Calculated properties

formula & symmetry & case & functional & remark & result \\
\hline
reaction HI* → H* + I* on Al-terminated γ-TiAl(110) precovered with 7.3 I per nm² & - & periodic surface cell of 1.37 square nanometres & RPBE//rev-vdW-DF2 & the layer has a lower arrangement that the search missed; the surface itself rearranges; counts from the reactant's rearranged layer; the search may have missed a lower arrangement of the layer; may include a further rebuilding of the surface; the clean surface's value is doubtful & TS energy shift, covered minus clean surface, gas-referenced 0.91 eV \\
amorphous multicomponent oxide with In, Ga and Zn cations in a mole ratio of 1:2:1 & - & Zn atom (neighbours O at 1.94, 2.03 and 2.05 Å; H at 1.64 Å; nearest metal Ga at 3.15 Å; 1.64 Å from the defect) at interstitial H (charge -1; as H on metal; nearest metals Zn at 1.6 Å, Ga at 1.9 Å, Ga at 3.0 Å, Ga at 3.1 Å and Ga at 3.2 Å) & HSE06 ΔSCF on r2SCAN geometries & not checked against measurements; a learned potential made the glass; usually not the lowest form at this charge; without the cell's charged background, about 0.2 eV higher per unit of positive charge & Zn 2p XPS binding energy shift vs. the mean over Zn atoms in the defect-free film -0.14 eV \\
amorphous InGaZnO$_4$ with a surface OH density of 6.9 nm⁻² & - & band of the umbrella of CH3 bonded to C (mixed with the bend of CH bonded to two C and O; 2 modes per cell) at the reacting site after the step O-AlMe(OiPr)* + H2O → O-Al(OH)(OiPr)* + CH4 (earlier: AlMe2(OiPr) monomer binds at O-H and loses Me as CH4), slab model with a cell area of 1.2 nm² & r2SCAN+rVV10 & such values missed their lab check in r2SCAN+rVV10; one small patch, and a learned potential made the glass; the product may have lower forms & intensity-weighted mean harmonic frequency 1393 cm⁻¹ \\
monoclinic HfO$_2$ & P2$_1$/c & W–S defect pair (WHf–SO), charge +1, spin 1/2, on the O site with 4 Hf at a mean 2.20 Å, about C1 symmetry, nucleus: W with 6 O at 1.86 to 2.37 Å and 1 S at 2.27 Å, part of the defect and with the most spin & PBEsol on HSE06 geometries & transition-metal guests' couplings missed their lab check; the orbital term is left out, and may be large; the isotropic part lacks core polarization & axial hyperfine parameter b for ¹⁸³W (with A∥ = a + 2b) 32.4 MHz \\
reaction Al(acac)Cl2* → Al(acac)Cl* + Cl* on Al-terminated NiAl(100) & - & acac: acetylacetonate & RPBE//rev-vdW-DF2 & - & apparent activation energy relative to the gas-phase reactant -1.51 eV \\
Cu(C$_8$H$_4$O$_4$)(H$_2$O)$_2$⁻ (aq) & - & T-shaped, singlet, ligand bound by 1 carboxyl O; ligand, in any protonation state: phthalate & ωB97M-V/SMD//B3LYP-D4 with 12 explicit outer waters & - & summed IAO partial charge of the outer waters -0.30 e \\
otherwise adsorbate-free InAs(110) surface & - & reaction AsH2* → AsH* + H* (decomposition of an adsorbed fragment; the group's H moves to a surface As atom that is three or more bonds from its site) at two bonded surface atoms (In-AsH2 and As-H), 1.57 nm² simulation cell & RPBE//r2SCAN+rVV10 & not checked against measurements; the surface rearranged as it relaxed & net energy change on reaction, ΔE 0.87 eV; reaction energy for forming the product at the most favorable site found 1.21 eV \\
GaN(10$\bar{1}$0) with one OH on each top Ga and one H on each top N, after adsorption of 4.1 HCl per nm² & - & removal of one surface atom as GaCl3(g), in-plane supercell area: 0.99 nm2 & rev-vdW-DF2//r2SCAN+rVV10 & not checked against measurements; a rebuilt layer, which a real surface needn't reach; an upper bound & minimum removal energy over the sites sampled, any ligands coming from the surface 2.10 eV \\
hydroxylated (001) surface of anatase TiO$_2$, bearing 4.7 terminal OH groups per square nanometre & - & reaction O-TiBr3* + H2O → O-TiBr2(OH)* + HBr (co-reactant's ligand exchange; following O-H* + TiBr4 → O-TiBr3* + HBr; the grafted Ti is bonded to one O and one OH of the surface), 1.28 nm² simulation cell & r2SCAN+rVV10 & not checked against measurements & E$_{ads}$ before reaction (negative = bound) -0.87 eV; reaction energy ΔE, separated reactants → separated products 0.10 eV; reaction energy from separated reactants to separated products, best site found -0.18 eV; ΔE$_{rxn}$ from the separated reactants to the adsorbed products, prior to desorption -0.32 eV; desorption energy of the gas-phase product 0.42 eV \\
O$_3$* → O$_2$* + O* on Rh(211) precovered with 7.5 O/nm² & - & periodic surface cell of 1.07 square nanometres & RPBE//rev-vdW-DF2 & a stray imaginary mode, so a lower structure may lie near; an adsorbed state may be short-lived; it may split as it lands; the layer rearranges into a higher form than its reference, and a lower one may exist; no saddle, as the path falls straight to the products & energy barrier of the proposed pathway from the adsorbed reactant 0.06 eV \\
Mg1 O1 & Fm$\bar{3}$m & N–Li defect pair (NO–LiMg), charge +3, Cs symmetry, atom: the defect's Li, with 3 O, 1 N and 3 Mg as neighbours & r²SCAN & - & highest local vibrational mode (LVM) frequency with only this atom allowed to move 669 cm⁻¹; Einstein-oscillator wavenumber ν̃_E for one atom vibrating along its second-stiffest axis in an otherwise rigid lattice 567 cm⁻¹; lowest principal Einstein frequency of the atom with the rest of the lattice held fixed 557 cm⁻¹ \\
RuTi & Pm-3m & Sb migration by the vacancy mechanism, on Ru's site, paired with a vacancy of Ru & r²SCAN & not checked against measurements; a structure wasn't relaxed in its final electronic state; an upper bound; activation energies built on it missed their lab check & migration barrier in all three dimensions 4.39 eV; maximum saddle-point energy of the dopant-moving jumps, with the lowest dopant–vacancy pair as zero 1.52 eV \\
Si & Fd$\bar{3}$m & Ag on Si's site at the 90° Shockley partial, Burgers vector 1/6⟨112⟩, line along ⟨110⟩, glide plane (111), core structure: glide set, with the double-period reconstruction, one defect per 15.4 Å of line & HSE06 on r2SCAN geometries & the same calculation in r2SCAN missed its lab check & defect–dislocation interaction energy, attraction counted as positive, Fermi energy 0.09 eV above the valence band edge 1.31 eV; defect–dislocation interaction energy, attraction counted as positive, Fermi energy 0.97 eV above the valence band edge 1.58 eV \\
a shorted capacitor of polar (Pca21) HfO2 (001) between C-ended TiC(111) electrodes & - & 8 cation planes thick, rock-salt TiC strained to fit the film, single domain, polarization counted from cubic fluorite & r2SCAN+rVV10 & not checked against measurements; an electrode reconstructed; an interface reacted & mid-film out-of-plane polarization as a fraction of the bulk value 121 % \\
amorphous multicomponent oxide with In, Ga and Zn cations in a mole ratio of 2:1:2 & - & H atom (neighbours Zn at 1.62 Å (which has 3 O), Zn at 1.66 Å (3 O); nearest O at 2.46 and 2.78 Å) at an O vacancy holding two H (charge 0; as two H on metals; the missing O was bonded to 2 In and 1 Zn; nearest metals Zn at 2.0 Å, In at 2.1 Å, Zn at 2.9 Å, In at 3.1 Å and Zn at 3.4 Å) & HSE06 on r2SCAN geometries & such values missed their lab check, which had only other elements; a learned potential made the glass; includes a lasting rearrangement of the glass & electric quadrupole coupling constant C_Q of the ²H nucleus 0.059 MHz; EFG asymmetry parameter η 0.78 \\
amorphous multicomponent oxide with In, Ga and Zn cations in a mole ratio of 1:1:4 & - & O atom (bonded to 3 In; 3.96 Å from the defect) at interstitial H (charge -1; as H on metal; nearest metals Zn at 1.7 Å, In at 2.0 Å, Zn at 2.8 Å, In at 3.3 Å and Zn at 3.4 Å) & r²SCAN & not checked against measurements; a learned potential made the glass; usually not the lowest form at this charge; without the cell's charged background, about 0.2 eV higher per unit of positive charge; with the core hole its sign may differ & O 1s BE shift (initial state only) vs. mean O BE of the defect-free film -0.51 eV; O 1s binding energy shift without final-state effects, relative to the same atom in the absence of the defect -0.03 eV \\
amorphous multicomponent oxide with In, Ga and Zn cations in a mole ratio of 3:1:1 & - & O atom (bonded to 3 In and 1 Zn; 3.66 Å from the defect) at an O vacancy holding one H (charge -1; as H on metal; the missing O was bonded to 2 In and 2 Zn; nearest metals Zn at 1.9 Å, In at 2.2 Å, In at 2.3 Å, Zn at 2.3 Å and Zn at 3.0 Å) & HSE06 on r2SCAN geometries & such values missed their lab check; a learned potential made the glass; it may ionize in a larger cell; metals trap two of the electrons, and in HSE06 such forms are almost never as stable as charge +1; the sign means little, as η is near 1 & ¹⁷O quadrupole coupling constant (C_Q) -2.04 MHz \\
4H-SiC & P6$_3$mc & Ni interstitial defect (Ni$_{\mathrm{i}}$), 4H polytype, Q = +1 e, spin-polarized with 1 unpaired electron(s) & HSE06 & rough, as its electronic state depends on the k-points & Ni–Si distance (4th to 5th nearest Si atoms) 2.33 Å; Ni–Si stretching force constant for the 4th to 5th nearest Si atoms 4.9 eV/Å²; 6th shortest Ni–Si interatomic distance 2.36 Å; Ni–Si stretching force constant for the 6th nearest Si atom 4.4 eV/Å² \\
cubic In$_2$O$_3$ & - & Zn–Ga defect pair (ZnIn–GaIn), charge 0, spin 1/2, on the In site with 6 O at a mean 2.18 Å and the In site with 6 O at a mean 2.19 Å, about C1 symmetry, nucleus: Ga with 6 O at 1.97 to 2.12 Å, part of the defect, 2.12 Å from the atom with the most spin & PBEsol on HSE06 geometries & a lower, rearranged state exists; the isotropic part lacks core polarization & isotropic hf interaction constant a of ⁶⁹Ga -45.7 MHz; Ga-69 dipolar hyperfine constant A$_{dip}$ (A∥ = A$_{iso}$ + 2A_dip) 0.45 MHz \\
wurtzite AlN alloyed with Be and Ge at 25% and 25% of the cation sites, respectively & - & fully relaxed, one Al$_{24}$Be$_{12}$Ge$_{12}$N$_{48}$ SQS, uniform switching through the layered hexagonal (P6_3/mmc) structure & PBEsol & not checked against measurements & ferroelectric switching barrier 341.7 meV per formula unit; energy of the polarization-reversed state with respect to the starting state, for a fixed dopant arrangement 7.1 meV per formula unit; switched charge density along c divided by two (P$_s$) 143.1 μC/cm² \\
tungsten deposition via W(CH$_3$)$_6$(g) + 3 H$_2$(g) → W(s) + 6 CH$_4$(g) & - & - & CCSD(T) with measured sublimation enthalpies & - & Δ$_r$H(298 K) -7.39 eV \\
C on O's site near the interface of amorphous Al2O3 on amorphous In3GaZn2O8 & - & 2.3 Å into the amorphous In3GaZn2O8 from interface 1 & TASK & one site in one model; the glass itself may hold the carrier; a nearby site is lower; a lower state of another sort isn't counted; includes a wider rearrangement of the stack; an unsure charge correction; the same calculation in HSE06 missed its lab check & thermodynamic charge-state transition energy (+6/+4) measured from the valence band top of amorphous In$_3$GaZn$_2$O$_8$ 1.83 eV \\
(110) surface of MgF$_2$ & - & top Mg atom (originally bonded to 5 F) carrying 2 OH (the surface has 2 F fewer), in-plane supercell area: 1.58 nm2 & r2SCAN+rVV10 & - & Bader partial charge on the magnesium atom 1.78 e; total Bader charge of the ligands -1.71 e; outward shift of the Mg atom 0.06 Å; shortest Mg–surface bond length 1.94 Å; N$_b$(Mg–surface), remaining 3 \\
isolated Ga atom dissolved in low-density a-SiO$_2$ & - & q = +1, midgap Fermi level, mean over the most stable site in each supercell & PBEsol on r2SCAN geometries & not checked against measurements; the glass is a bond-switching model & insertion energy relative to bulk Ga 1.08 eV; insertion energy relative to an isolated Ga atom -1.98 eV \\